r2SCAN gives RbAlTi2O6 [C2/c] an Al–O nearest-neighbor distance of 1.75 angstrom, a Ti–O nearest-neighbor distance of 1.79 angstrom and a Rb–O nearest-neighbor distance of 2.84 angstrom.
r2SCAN gives NaSrVS4 [P21/m, No. 11] a conduction-band effective mass of 1.40 m0.